{"formula": "amorphous In-Ga-Zn oxide (In:Ga:Zn = 3:2:1)", "case": "nearest metal to an H on metal at an O vacancy holding one H (charge +1)", "xc": "LAK ΔSCF on r2SCAN geometries", "remark": "not checked against measurements; a learned potential made the glass; some sites include a lasting rearrangement of the glass", "intersite spread in the chemical shift of the Ga 2p photoelectron binding energy (1σ, restricted to the 13 sites where that atom is Ga) [eV]": 0.30, "intersite spread in the chemical shift of the In 3d photoelectron binding energy (1σ, restricted to the 10 sites where that atom is In) [eV]": 0.29}
{"formula": "amorphous mixed oxide of indium, gallium and zinc in the atomic proportions 5:1:6", "case": "metal with a share of the trapped electrons at an O vacancy holding one H (charge -1; with two electrons trapped on metals)", "xc": "r2SCAN ΔSCF", "remark": "not checked against measurements; a learned potential made the glass; most sites may ionize in a larger cell; most sites are probably less stable than at charge +1", "intersite spread in the chemical shift of the Ga 2p photoelectron binding energy (1σ, restricted to the 5 sites where that atom is Ga) [eV]": 0.26, "intersite spread in the chemical shift of the Zn 2p photoelectron binding energy (1σ, restricted to the 11 sites where that atom is Zn) [eV]": 0.22}
{"formula": "amorphous mixed oxide of indium, gallium and zinc in the atomic proportions 2:3:1", "case": "metal with a share of the trapped electrons at an O vacancy holding one H (charge -1; with two electrons trapped on metals)", "xc": "r2SCAN ΔSCF", "remark": "not checked against measurements; a learned potential made the glass; some sites may ionize in a larger cell; some sites aren't minima in HSE06; some sites include a lasting rearrangement of the glass; most sites are probably less stable than at charge +1", "intersite spread in the chemical shift of the Ga 2p photoelectron binding energy (1σ, restricted to the 24 sites where that atom is Ga) [eV]": 0.28, "intersite spread in the chemical shift of the In 3d photoelectron binding energy (1σ, restricted to the 26 sites where that atom is In) [eV]": 0.26}
{"formula": "amorphous Ga₂O₃", "case": "metal atom (of those within 4 Å) whose 1s level changes most at an O vacancy (charge +2)", "xc": "HSE06 ΔSCF on r2SCAN geometries", "remark": "not checked against measurements; a learned potential made the glass; some sites aren't minima in HSE06; some sites include a lasting rearrangement of the glass", "intersite spread in the chemical shift of the Ga 2p photoelectron binding energy (1σ, restricted to the 39 sites where that atom is Ga) [eV]": 0.41}
{"formula": "amorphous Ga-Zn oxide (Ga:Zn = 1:1)", "case": "metal with a share of the trapped electrons at interstitial H (charge -1; with two electrons trapped on metals)", "xc": "HSE06 ΔSCF on r2SCAN geometries", "remark": "not checked against measurements; a learned potential made the glass; some sites may ionize in a larger cell; most sites include a lasting rearrangement of the glass", "intersite spread in the chemical shift of the Ga 2p photoelectron binding energy (1σ, restricted to the 38 sites where that atom is Ga) [eV]": 0.28, "intersite spread in the chemical shift of the Zn 2p photoelectron binding energy (1σ, restricted to the 27 sites where that atom is Zn) [eV]": 0.40}
{"formula": "amorphous InGaZnO₄", "case": "nearest metal to an H on metal at an O vacancy holding one H (charge -1; with two electrons trapped on metals)", "xc": "HSE06 ΔSCF on r2SCAN geometries", "remark": "not checked against measurements; a learned potential made the glass; most sites may ionize in a larger cell; some sites aren't minima in HSE06; some sites include a lasting rearrangement of the glass; most sites are probably less stable than at charge +1", "intersite spread in the chemical shift of the Ga 2p photoelectron binding energy (1σ, restricted to the 24 sites where that atom is Ga) [eV]": 0.22}